Computed values

Calculations on tetragonal SnO (+1.2% (001) biaxial strain) with PBE+D3(BJ) yield a relative change in the (001) interplanar spacing of -0.825 %.

Calculations on LaYAl2O6 (I-42m) (-1.5% biaxial strain in the (001) plane) with DFT (PBE) yield a relative change in the (001) interplanar spacing of 1.171 %.

Calculations on AgCuO2 (C2/m) (-3% biaxial strain in the (001) plane) with DFT (PBE) (remark: doubtful: the result may have an error that comes from the set-up or the analysis) yield a relative change in the (001) interplanar spacing of 5.951 %.

With DFT (PBE), we obtain for tetragonal B₃Al₂Sb₅ (I4̄m2, No. 119) (+0.5% (001) biaxial strain) a relative change in the (001) interplanar spacing of -0.347 %.

Calculations on tetragonal HfTiCN (P4/mmm, No. 123) (+0.75% (001) biaxial strain) with DFT (PBE) yield a relative change in the (001) interplanar spacing of -0.298 %.

With r2SCAN meta-GGA, we obtain for α-WB (I4₁/amd, No. 141) (-0.8% (001) biaxial strain) a relative change in the (001) interplanar spacing of 0.693 %.

With DFT (PBE), we obtain for Pt2Cu3Al5 (P4/mmm) (-1.5% biaxial strain in the (001) plane) a relative change in the (001) interplanar spacing of 1.875 %.

With DFT-LDA, we obtain for tetragonal Zn₅S₄Te (I4̄m2, No. 119) (-4.5% (001) biaxial strain) a relative change in the (001) interplanar spacing of 5.421 %.